First-principles data

[PET-MAD-S 1.6 (machine-learned potential)] K4H3F (I4/mmm): Hill shear modulus = 13.25 GPa, Young's modulus E in the Hill approximation = 31.98 GPa, stiffness matrix element C11 = 44.41 GPa, stiffness matrix element C12 = 5.42 GPa, stiffness matrix element C13 = 5.00 GPa, stiffness matrix element C33 = 44.05 GPa
[PET-MAD-S 1.6 (machine-learned potential)] TaTi₂AlB (P4/mmm): Hill shear modulus = 91.63 GPa, Young's modulus E in the Hill approximation = 231.0 GPa, stiffness matrix element C11 = 302.4 GPa, stiffness matrix element C12 = 78.46 GPa, stiffness matrix element C13 = 76.81 GPa, stiffness matrix element C33 = 384.1 GPa